With LAK on r2SCAN geometries, we obtain for α-phase Ga$_2$O$_3$ (space group R-3c) with 6.25% of the Ga atoms replaced by Zr (2.6×10²¹ cm⁻³) (periodic array of neutral dopants, at the undoped r2SCAN lattice, no spin-orbit coupling) (remark: not checked against measurements; dopant states pin the Fermi level, so the carrier count is an estimate) a mean energy of the second-lowest Zr d level in the conduction band (above the valence band edge) of 5.91 eV, a bottom of the second-lowest Zr d level in the conduction band (above the valence band edge) of 5.82 eV, a top of the second-lowest Zr d level in the conduction band (above the valence band edge) of 6.10 eV, a filling of the second-lowest Zr d level in the conduction band of 0.0 % and a share on Zr of the second-lowest Zr d level in the conduction band of 74 %.